Calculated properties

1. filled skutterudite CeFe4As12: r2SCAN site-resolved magnetic moment (Ce) 0.69 μ_B, site-resolved magnetic moment (Fe) -0.24 μ_B